Within MACE-MPA-0 (machine-learned potential), AgFe (No. 123) (at the lattice parameters of FePt) is found to have a frequency of the lowest Γ-point optical mode (negative values denote imaginary frequencies) of 174.3 1/cm.

SnMoSe4 (No. 74) was studied in MACE-MPA-0 (machine-learned potential), where its frequency of the lowest Γ-point optical mode (negative values denote imaginary frequencies) equals -146.9 1/cm.

GeHf2N4 (Pm) was studied in MACE-MPA-0 (machine-learned potential), where its frequency of the lowest Γ-point optical mode (negative values denote imaginary frequencies) equals 64.85 1/cm.

PbMgLi2 (No. 225) (at the lattice parameters of Li2CdPb) was studied in PBEsol, where its frequency of the lowest Γ-point optical mode (negative values denote imaginary frequencies) equals 132.1 1/cm.